DFT results

crystal	symmetry	system	functional	remark	result
monoclinic ZrO2	P21/c, no. 14	Si_{Zr}, charge +1, spin 1/2, about C1 symmetry	DD-PBE0 on HSE06 geometries	-	total oxygen spin population 1.03 electrons; total silicon spin population 0.00 electrons; total zirconium spin population -0.03 electrons
H_i in amorphous InGaZnO4 with a low mass density of 5.53 g/cm³	-	mean over sites, Fermi level at the conduction band minimum, against ½H2	HISS	a learned potential made the glass; not checked against measurements	defect formation energy E^f[X^q] for q = +1 -0.25 eV; defect formation energy for q = -1, with only the hydride counted at q = -1 0.48 eV
Ta5 cluster on Ir(111)	-	lowest form found, unreacted with the surface	GGA-PBEsol	the same calculation in r2SCAN+rVV10 missed its lab check	binding energy per atom relative to isolated adatoms (positive = bound) -0.26 eV; formation energy per metal atom (reference: bulk metal) 0.38 eV; average binding energy per atom of the supported cluster, free-atom reference (positive = bound) 8.55 eV; reaction energy for dissociation into adsorbed fragments of 3 and 2 atoms 0.30 eV
Rh2B	Pnma, no. 62	r2SCAN structure, axes b < a < c	LAK + Boltzmann transport with a constant mean free path	not checked against measurements	transverse orbital magnetoresistance Δρ/ρ at Bλ = 100 T nm (averaged over three axes) 2.6 %; transverse orbital magnetoresistance Δρ/ρ at Bλ = 1000 T nm (averaged over three axes) 53 %; longitudinal orbital MR (three-axis average, field × mean free path = 100 T nm) 1.2 %; longitudinal orbital MR (three-axis average, field × mean free path = 1000 T nm) 18 %